Computed values

P21/c Ca3WO6(010) on Cmce P(010)
functional: r2SCAN+rVV10 with HSE06 band edges
valence band step from the substrate to the film: -4.37 eV
conduction band step from the substrate to the film: -0.139 eV

trigonal Rb₂PtC₂(10-10) on cubic Si(110), coincidence cell 3
functional: r2SCAN+rVV10
work of separation (WoS): 0.454 J m-2
shortest distance across the interface: 3.47 Å
interface dipole: -3.20 eV

hexagonal Si₃N₄(11-20)/orthorhombic KAuO₂(011) interface
functional: r2SCAN+rVV10 with HSE06 band edges
valence band step from the substrate to the film: -0.219 eV
conduction band step from the substrate to the film: 2.67 eV

orthorhombic Cr₃C₂(001)/tetragonal InGaSb₂(100) [zincblende (110)] interface, coincidence cell 2
functional: r2SCAN+rVV10 with HSE06 band edges
remark: this method failed a lab check: a barrier's change between two metals on one substrate
electron injection barrier: -0.187 eV
hole injection barrier: 0.300 eV